DFT results

CuSSeTl [I2_12_12_1] | PBEsol | calculated electronic band gap 0.0 eV